{"formula": "HgTe", "sg": "F-43m", "case": "on the lattice of CdTe", "xc": "PET-OMAD-S (machine-learned potential)", "compression modulus [GPa]": 40, "expt.": "unstrained HgTe (zincblende, F-43m): bulk modulus 42.3 GPa"}
{"formula": "Al3As2P", "sg": "Cmc21", "xc": "MACE-MPA-0 (machine-learned potential)", "compression modulus [GPa]": 86}